Calculated properties

Al₂As₅In₃ [#12], neutral As-site vacancy (site 1 of 3), 30-atom cell, from the pure elements by r2SCAN meta-GGA => defect formation energy 0.03 eV
AuPd₂RhSc₄ [#166], neutral Rh-site vacancy, 32-atom cell, from the pure elements by SevenNet-0 (machine-learned potential) => defect formation energy 1.99 eV